Simulation summary

## MgHgCd2Se4 (I-4), superlattice, 1/1 stacking
r²SCAN results
electron effective mass m*: 0.11 m_0

## LaGaTeSe (Pm), superlattice, 2/2 stacking
MS-PBEl results
electron effective mass m*: 0.49 m_0

## Mg3Cd3S2Te4 (Cm)
PBEsol results
electron effective mass m*: 0.12 m_0

## Li2Nb2FeRuPb2 (P-4m2), 2 + 2 superlattice
r²SCAN results
remark: doubtful
electron effective mass m*: 0.44 m_0